Computed values

Calculations on Ba3CaLa2N4 (#6) with rev-vdW-DF2 yield a density of states within about 0.4 eV of the Fermi level of 0.324 states/eV per atom and an energy of mixing from Ca2LaN2 and Ba2LaN2 in the R-3m structure of 7.980 meV/atom.

Calculations on a substitutional Lu dopant (site 2 of 2) in 4H hexagonal Ag (1 in every 36 substituted) with r2SCAN+D3(BJ) (remark: doubtful) yield a density of states within about 0.4 eV of the Fermi level of 0.259 states/eV per atom.

Calculations on Mn substituting for Al in CsCl-type CoAl (12.5% Mn doping) with DFT (r2SCAN) yield a density of states within about 0.4 eV of the Fermi level of 0.393 states/eV per atom, a spin polarisation near the Fermi level of 52.24 %, a net spin moment of the cell of 5.252 μB and a largest spin moment on one atom of 3.418 μB.

Calculations on C15 TiCo2 with r2SCAN-L yield a density of states within about 0.4 eV of the Fermi level of 1.407 states/eV per atom.

Calculations on Fe substituting for Mn in L12 MnPt3 (#221) (1 in every 8 substituted) with DFT (r2SCAN) (remark: doubtful) yield a density of states within about 0.4 eV of the Fermi level of 0.628 states/eV per atom.

With DFT (PBEsol), we obtain for Br substituting for Se (site 1 of 3) in Cr7Se8 (#12) (1 in every 16 substituted) a density of states within about 0.4 eV of the Fermi level of 0.606 states/eV per atom, a spin polarisation near the Fermi level of 5.01 %, a net spin moment of the cell of 7.361 μB and a largest spin moment on one atom of 3.084 μB.

With OFR2, we obtain for BaZnAlSi2 (#119) a density of states within about 0.4 eV of the Fermi level of 0.371 states/eV per atom.

Calculations on Ag8SbAs2 (#12) with DFT (PBEsol) yield a density of states within about 0.4 eV of the Fermi level of 0.261 states/eV per atom.